DFT results

## Cd$_{2}$ZnS$_{2}$Se (Imm2, orthorhombic)
DFT-PBE results
computed direct gap E$_{g}$,dir: 1.147 eV

## W$_{2}$MoSi$_{6}$ (Fmmm, orthorhombic), uniaxially strained by +1.6% along [010]
DFT-r2SCAN results
density of states within about 0.2 eV of the Fermi energy: 0.077 states/eV per atom

## Pt5InP (P4/mmm), -0.75% biaxial strain in the (001) plane
MACE-MPA-0 (machine-learned potential) results
E$_{strained}$ − E$_{unstrained}$: 1.670 meV per atom
mean in-plane stress (negative in compression): -2.269 GPa

## ZrTiGe$_{4}$O$_{12}$ (C2, monoclinic)
DFT-PBE results
lattice constant a: 10.33 Å
unit-cell parameter b: 9.200 Å
cell parameter along the c axis: 5.689 Å
volumetric mass density: 4.059 g/cm³
average nearest-neighbor distance: 1.792 Å
angle between the a and c axes of the conventional cell: 109.8 deg